compound & space group & system & functional & remark & result \\
\hline
HfO2 & Pca21 & strontium-for-hafnium substitution complexed with a tantalum-for-hafnium substitution, charge 0, spin 1/2, about C1 symmetry, nucleus: Ta with 7 O at 1.85 to 2.27 Å, part of the defect, 3.71 Å from the atom with the most spin & DD-PBE0 on HSE06 geometries & transition-metal guests' couplings missed their lab check; this charge is never the stable one; the PAW potential made test molecules' isotropic parts too large; the electron may be partly the host's own; the isotropic part lacks core polarization & isotropic hyperfine interaction parameter for tantalum-181 -0.34 MHz \\
amorphous multicomponent oxide with In, Ga and Zn cations in a mole ratio of 1:1:4 & - & In atom (neighbours O at 2.13, 2.22, 2.22 and 2.25 Å; H at 1.95 Å; nearest metal Zn at 3.15 Å; 1.95 Å from the defect) at an O vacancy with one H 3.6 Å away (charge 0; as H on metal; the missing O was bonded to 2 In and 2 Zn; the metals nearest to the vacant site are In at 1.9 Å, In at 2.2 Å, Zn at 2.3 Å, Zn at 2.5 Å and In at 3.5 Å) & HSE06 on r2SCAN geometries & a learned potential made the glass; it may ionize in a larger cell; this form is never the stable one in HSE06 & s-orbital spin population in the atom's PAW sphere 0.040 electrons; p component of the local spin magnetization in the PAW sphere 0.045 electrons; spin-up minus spin-down d occupation in the atom's PAW sphere 0.009 electrons \\